Calculated properties

Calculations on Cd3Ga2 [P-3m1, No. 164] with AM05 yield a density of states within about 0.2 eV of the Fermi level of 0.314 states/eV per atom.
With hybrid DFT (HSE06), we obtain for Zn2LaPtGa [I4mm, No. 107] a density of states within about 0.2 eV of the Fermi level of 0.516 states/eV per atom.